Computed values

## a free-standing (101) film of 8 cation layers cut from polar orthorhombic (Pca21) HfO2, polar axis c, with 1 × (Cl⁻ added on the positive face and H⁺ added on the negative face) per 36 Å² cell
r²SCAN on r²SCAN+rVV10 geometries results
remark: not checked against measurements; sensitive to the arrangement of H
vacuum-level shift on going from the negatively to the positively polarised face: 1.39 eV

## amorphous In-Ga-Zn oxide (In:Ga:Zn = 2:1:1), O atom (neighbours In at 2.09 Å (which has 5 O), In at 2.13 Å (4 O), In at 2.29 Å (6 O), In at 2.30 Å (6 O); 2.55 Å from the defect) at an O vacancy (charge +2; the missing O was bonded to 3 In; nearest metals In at 2.2 Å, In at 2.5 Å, Ga at 2.7 Å, Zn at 2.7 Å and Zn at 2.8 Å)
LAK on r²SCAN geometries results
remark: such values missed their lab check; a learned potential made the glass; includes a lasting rearrangement of the glass
C_Q(¹⁷O): -2.29 MHz
η$_Q$: 0.52

## interstitial O$_2$ molecule in a-InGaZnO of composition In:Ga:Zn = 2:3:1, next to a cavity, relaxed structure at charge 0: triplet O$_2$ bound to In through one O at 2.56 Å, second O not metal-bound, E$_F$ at CBM, vs. O$_2$(g)
HSE06 (relaxed in HSE06) results
remark: a learned potential made the glass; not checked against measurements, and a related check on crystals missed; without dispersion; one site in one model
energy required to form the defect in charge state 0: 1.24 eV
energy required to form the defect in charge state -1: 0.66 eV
energy required to form the defect in charge state -2: -0.16 eV

## wurtzite AlN with Zn on 8.33% of the cation sites and Sn on 8.33% of the cation sites, stress-free, one quasi-random Al40Zn4Sn4N48 cell, single domain
DFT-r2SCAN results
remark: the same calculation in r2SCAN+rVV10 missed its lab check
piezoelectric tensor component d$_{33}$: 5.7 pm/V
piezoelectric tensor component d$_{31}$: -2.4 pm/V
piezoelectric tensor component d$_{15}$: -3.2 pm/V
clamped-film piezoelectric coefficient d33,f along c: 4.28 pm/V

## polar orthorhombic (Pca21) HfO2 with Ti on 6.25% of the cation sites, clamped to the polar phase's (111) plane at -3% biaxial strain, in its own lowest orientation, one quasi-random Hf30Ti2O64 cell
DFT-r2SCAN results
remark: not checked against measurements
shortest pseudocubic lattice parameter: 4.968 Å
b$_{pc}$ (a$_{pc}$ ≤ b$_{pc}$ ≤ c$_{pc}$): 4.987 Å
length of the longest pseudocubic cell edge: 5.168 Å

## B-Ta$_2$O$_5$, Na interstitial
DFT-r2SCAN results
remark: a lower state may be missing
no. of unpaired e⁻ (charge +1): 0.0
no. of unpaired e⁻ (charge 0): 1

## single oxygen vacancy near the interface between (100)-oriented orthorhombic Hf$_{0.5}$Zr$_{0.5}$O$_2$ and the amorphous SiO$_2$ beneath it, 1.8 Å into orthorhombic Hf$_{0.5}$Zr$_{0.5}$O$_2$ from interface 1, site bonded to 2 Hf + 1 Zr
DFT-HSE06 results
remark: one site in one model
net spin magnetic moment in charge state -2: 0.00 μB
minimum Zr-Hf distance across the vacancy (q = -2): 3.12 Å

## amorphous InGaZnO_x (In/Ga/Zn molar ratio 10/1/1), O atom (bonded to 3 In; to 4 In without the defect; 2.55 Å from the defect) at interstitial H (charge +1; as a hydroxyl; nearest metals In at 2.5 Å, In at 2.6 Å, In at 2.7 Å, In at 2.9 Å and In at 3.1 Å)
HSE06 on r²SCAN geometries results
remark: such values missed their lab check; a learned potential made the glass; includes a lasting rearrangement of the glass
C_Q(¹⁷O): 4.53 MHz

## gaseous ZnMe(OPh), name: methyl(phenoxo)zinc
binary-encounter-Bethe (BEB) theory on Hartree-Fock orbitals with an ωB97M-V threshold results
remark: not checked against measurements
electron-impact TICS at 50 eV: 17.9 Å²
electron-impact TICS at 70 eV: 19.2 Å²
electron-impact TICS at 100 eV: 19.0 Å²
electron-impact TICS at 200 eV: 15.6 Å²
electron-impact TICS at 500 eV: 9.54 Å²
electron-impact TICS at 1000 eV: 5.93 Å²

## gas-phase dissociative ionization e⁻ + AlH3(PMe3) → AlH3⁺ + PMe3 + 2 e⁻
CCSD(T)//ωB97X-D3(BJ) results
remark: not checked against measurements
0 K thermochemical limit for the reaction: 11.55 eV

## distorted cubic TaN(100) without adsorbates, Cl atom (bonded to Al, and to Ta of the surface; one of 2 alike) of intact adsorbed AlCl3, adsorbate coverage of 0.65 per nm²
r²SCAN on r²SCAN+rVV10 geometries results
remark: the thin slab distorts; the surface is metastable, as it has a lower form
Bader charge on Cl in the ground state: -0.78 e
atoms-in-molecules (AIM) charge on Cl with the core vacancy present and its charge counted: -0.08 e
Bader electron gain ΔN of the adsorbate in response to core ionization (overestimates the transferred charge): 0.33

## the gas-phase protolysis MoO2Cl2 + CH3OH → MoO2(CH3O)Cl + HCl
ωB97X-D3(BJ) results
Mo-O bond length in the first product (bond formed by the reaction): 1.84 Å
MBO of the newly formed Mo–O bond in product 1: 0.94
Hirshfeld charge of Mo in the first product: 0.94 e
new H–Cl bond length in the second product: 1.28 Å
H–Cl Mayer bond order in the second product (new bond): 0.99